Simulation summary

When the (110) surface of Ta2Ni3 [P4/nmm] (4.4 Å film) is calculated with DFT (PBEsol), the surface formation energy is 2.39 J m⁻².
We ran r2SCAN+rVV10+SOC on a (010)-oriented Rb2CaBr4 surface [C2/m] (film thickness 10.8 Å) and found that its computed lowest direct band-gap energy E_dir is 4.238 eV.
We ran PET-MAD-S 1.6 (machine-learned potential) on InTiF5 [Imm2] and found that its V/N is 18.8 Å³ per atom.
We ran HSE06 hybrid DFT on a (001)-oriented K2NiF4-type Cs2AgF4 surface [I4/mmm] (film thickness 14.4 Å) and found that its computed VBM–CBM gap is 0.00 eV. As measured, bulk Cs2AgF4 (phase not stated) has an optical gap of 2.2 eV (optical absorption).
We ran HSE03 on Sr7Pd2Ag2 [Imm2] and found that its DOS near E_F (about ±0.4 eV) is 0.540 states/eV per atom.
We ran PET-OMat-S (machine-learned potential) on Ti2Ru4Ni2AlSi3 [I4mm] and found that its elastic-constant Debye temperature T_D is 478.6 K.
We ran HSE12+SOC on the (10-10) surface plane of lead monoselenide (PbSe) [P63/mmc] (film thickness 14.6 Å) and found that its ionization potential (IP) is 4.95 eV.
When Al substituting for Cr in Cr3Ge [Pm-3n] (1 in 24) is calculated with DFT-LDA (remark: doubtful: it includes the strain energy of another functional's geometry), the substitutional energy is 0.84 eV.
We ran r2SCAN meta-GGA on Hf3TiNb2CoSb2 [Amm2] and found that its isotropic aggregate V_S is 2.686 km s⁻¹ and its elastic-constant Debye temperature T_D is 333.4 K.
When a (010)-oriented MnRh6Al5 surface [Cmmm] (film thickness 18.9 Å) is calculated with DFT (PBEsol), the computed VBM–CBM gap is 0.00 eV.
When a (11-20)-oriented BaCdOS surface [P63mc] (film thickness 8.3 Å) is calculated with DFT (PBEsol), the ionization potential (IP) is 4.60 eV.
When a thin (110)-oriented layer of FeCoZn (with a thickness of about 10 Å) is calculated with HSE06 hybrid DFT, the work function φ is 4.94 eV.